Calculated properties

Crystal, Space group, Functional, Volume [Å³/atom]
Zn2CuBS4, "I-42m, #121", HSEsol, 16